Calculated properties

Within ωB97X-D3(BJ), the reactant-side complex (gas-phase protolysis, Al(CH3O)(CH3)2 + CH3OH → Al(CH3O)2(CH3) + CH4) (spin singlet) is found to have an entropy relative to the separated reactants at 298 K and 1 bar of -159.5 J/(mol K) and a Σq_Hirshfeld (atoms of reactant 1) of -0.26 e.